compound & symmetry & case & method & remark & result \\
\hline
Ga$_{3}$Al$_{2}$P$_{2}$As$_{3}$ & Imm2, orthorhombic & - & DFT-PBE & - & bulk modulus K 69 GPa \\
rutile GeO$_{2}$ & - & (110) face, 12.7 Å thin film & DFT-PBEsol & - & conduction band minimum below the vacuum level 6.73 eV \\
NiAs-type SnCu & P6$_{3}$/mmc, hexagonal & (10$\bar{1}$0) face, 14.3 Å thin film & DFT (LDA) & doubtful: it includes the strain energy of another functional's geometry & surface energy 1.02 J/m² \\
YSc6InN8 & Cmmm & neutral N vacancy (next to 2 In and 4 Sc), 32-atom cell, from the pure elements & PET-OMat-S (machine-learned potential) & - & E$_{f}$ 2.36 eV \\
Ge2NCl & Pmn21 & - & HSE06@PBE & - & calculated bandgap 1.27 eV \\
ordered Mg$_{0.5}$Zn$_{0.5}$O & P3m1, trigonal & (11$\bar{2}$0) face, 4.9 Å thin film & DFT-PBEsol & - & conduction band minimum below the vacuum level 3.45 eV \\
BAlAsSb & P3m1, trigonal & (11$\bar{2}$0) face, 5.6 Å thin film & DFT (LDA) & doubtful: it includes the strain energy of another functional's geometry & surface energy 0.16 J/m² \\
ordered Sn$_{0.5}$Ge$_{0.5}$O & P4/nmm, tetragonal & $\mathrm{Sn_{Ge}}^{0}$, 32-atom simulation cell, with respect to the elemental phases & DFT (LDA) & doubtful: it includes the strain energy of another functional's geometry & E$_{f}$ -0.47 eV \\
Li$_{2}$CdSiO$_{4}$ & Pmn2$_{1}$, orthorhombic & - & DFT-PBEsol & - & bulk modulus K 86 GPa \\
antifluorite K$_{2}$S & - & (111) face, 12.9 Å thin film & DFT (LDA) & - & conduction band minimum below the vacuum level 0.70 eV \\
WMoS$_{3}$Se & P3m1, trigonal & $\mathrm{P_{S}}$ (site 3 of 3), 3.7% P doping & PBE+D3(BJ) & - & lattice parameter a 3.186 Å; c 12.15 Å; ⟨d⟩ from the doped site to its 3 NNs 2.436 Å; change in average atomic volume -0.510 % \\
Ga2PSb & R3m & (11-20) surface, 6.2 Å film & vdW-DF & - & calculated E$_{g}$^dir 0.434 eV \\
TaWTe$_{4}$ & P$\bar{6}$m2, hexagonal & $\mathrm{Nb_{W}}$, substitution level 1/4 & PET-MAD-S 1.6 (machine-learned potential) & doubtful: it includes the strain energy of another functional's geometry & substitutional energy -1.49 eV \\
Ta$_{2}$NbGe$_{6}$ & C222, orthorhombic & - & rSCAN & - & electronic density of states near the Fermi level (within about 0.4 eV) 0.326 states/eV per atom \\
rock salt NdO & - & - & DFT-PBEsol & - & net magnetization 1.81 μ_B/atom \\
ordered Sn$_{0.125}$Si$_{0.875}$ & P$\bar{4}$3m, cubic & $\mathrm{V_{Sn}}^{0}$, Sn-rich limit, 32-atom supercell & AM05 & doubtful: it includes the strain energy of another functional's geometry & E$_{f}$ 3.27 eV \\
InSn & C2/m, monoclinic & (010) face, 9.9 Å thin film & DFT-PBE & doubtful: it includes the strain energy of another functional's geometry & surface energy 0.35 J/m² \\
KNbF$_{6}$ & P4$_{2}$/mcm, tetragonal & - & HSE06@PBE & - & calculated width of the largest electronic gap close to E$_{F}$ 8.075 eV; calculated HOMO-LUMO gap 8.075 eV \\
B3BiAsSb & P3m1 & Se substituting for As, 1 in 4 & DFT-PBEsol & - & calculated HOMO-LUMO gap 0.000 eV \\
ordered ZnS$_{0.5}$Se$_{0.5}$ & P3m1, trigonal & (11$\bar{2}$0) face, 7.9 Å thin film & HSE06+D3(BJ)-ATM & - & conduction band minimum below the vacuum level 3.33 eV \\
Ga$_{3}$AlP$_{2}$As$_{2}$ & P1, triclinic & $\mathrm{Pb_{Al}}$, substitution level 1/4 & DFT-r2SCAN & - & lattice parameter a 3.976 Å; b-axis length 6.880 Å; c 6.864 Å; ⟨d⟩ from the doped site to its 4 NNs 2.704 Å; change in average atomic volume 2.828 % \\
In$_{2}$AlP$_{2}$Sb & Imm2, orthorhombic & (100) face, 10.5 Å thin film & DFT-PBE & - & conduction band minimum below the vacuum level 4.11 eV \\
Zn3SSeTe & P3m1 & neutral vacant S site, under +0.75% of biaxial strain in the (0001) plane (on the ordered crystal's own axes), 24-atom cell & DFT-PBEsol & - & calculated width of the largest electronic gap close to E$_{F}$ 0.591 eV; calculated HOMO-LUMO gap 0.591 eV \\
NaGe$_{3}$P$_{3}$ & Pmc2$_{1}$, orthorhombic & $\mathrm{Li_{Na}}$, substitution level 1/4 & DFT (LDA) & - & lattice parameter a 3.593 Å; b-axis length 8.019 Å; c 10.12 Å; ⟨d⟩ from the doped site to its 6 NNs 2.852 Å; change in average atomic volume -2.603 % \\
pyrite-type SiP$_{2}$ & Pa$\bar{3}$, cubic & $\mathrm{B_{i}}^{0}$, simulation box of 24 atoms & vdW-DF-cx & - & electronic density of states near the Fermi level (within about 0.4 eV) 0.104 states/eV per atom \\
ordered ZnS$_{0.5}$Te$_{0.5}$ & P3m1, trigonal & (11$\bar{2}$0) face, 4.0 Å thin film & DFT-HSE06 & - & ionization energy 6.46 eV \\
Cd6Se5Te & P1 & neutral Se vacancy (site 3 of 5), 24-atom cell & DFT-r2SCAN & - & mean radial shift ⟨Δr⟩ of the defect's first neighbours (negative if inward) -0.207 Å; maximum displacement of a host atom from its unrelaxed position 1.064 Å \\
GeSiN2O & P21 & Ga substituting for Si, 1 in 6 & DFT-r2SCAN & doubtful: it includes the strain energy of another functional's geometry & substitutional energy 4.44 eV \\
ordered Sn$_{0.5}$Ge$_{0.25}$Si$_{0.25}$ & R$\bar{3}$m, rhombohedral & - & optB88-vdW & - & elastic constant C$_{33}$ 92.04 GPa; elastic constant C$_{44}$ 26.13 GPa \\
MgHgZn$_{2}$S$_{4}$ & P3m1, trigonal & - & DFT-PBEsol & - & lowest q = 0 optical phonon frequency ν$_{opt}$ (minus sign if imaginary) 26.06 cm^-1 \\
TaNbCN & P3m1 & - & PET-OMAD-S (machine-learned potential) & - & arithmetic mean of the Voigt and Reuss shear moduli 172.1 GPa; Young's modulus (Voigt–Reuss–Hill average) 434.7 GPa; elastic constant C$_{11}$ 555.5 GPa; elastic constant C$_{12}$ 201.4 GPa; elastic constant C$_{13}$ 166.6 GPa; elastic constant C$_{33}$ 575.8 GPa \\
LiPd$_{2}$AsO$_{4}$ & P4/nmm, tetragonal & - & DFT-PBE & - & electron band mass 0.56 m_0 \\